{"compound": "Zr2TiCo6Sn3", "space_group": "Immm", "method": "GGA-PBEsol", "E_mix (ref. ZrCo₂Sn and TiCo₂Sn, both Fm-3m) [meV atom⁻¹]": 7.075, "polycrystalline Poisson's ratio ν (Hill average)": 0.297, "aggregate compressional wave velocity V_P [km s⁻¹]": 5.652, "polycrystalline transverse sound velocity [km s⁻¹]": 3.037, "Debye temperature derived from elastic moduli [K]": 414.3}